Computed values

Compound	Symmetry	Functional	ΔHf [eV per atom]
Ca(BF4)F	C2/c	DFT (r2SCAN)	-3.55
Cu₆BiS₆	Cm, monoclinic	DFT (r2SCAN)	-0.25
SrFe2Ge2	C2/m	DFT (r2SCAN)	-0.26
CeNdH2Br4	P-6m2	r2SCAN+rVV10	-1.75